Calculated properties

The point defect In<sub>C</sub> in 4H-SiC in P6<sub>3</sub>mc, No. 186 (4H, C(h) site, charge state +2, 3 unpaired electrons) was studied in r2SCAN, where its displacement of In from the lattice site equals 0.04 Å. Within r2SCAN, the point defect In<sub>Ge</sub> in zinc-blende GeSi in F-43m, No. 216 (ordered model, q = -1) is found to have a displacement of In from the lattice site of 0.00 Å.